[HSE06@PBE] ordered ZnSe0.5Te0.5 (space group P3m1, No. 156), (11-20) face, 6.3 Å thin film: calculated band gap = 2.8 eV [measured: bulk ZnSe0.5Te0.5 (alloy, F-43m): band gap = 2.3 eV]
[HSE06] antifluorite Mg2Si, (110) face, 11.2 Å thin film: electron affinity = 3.4 eV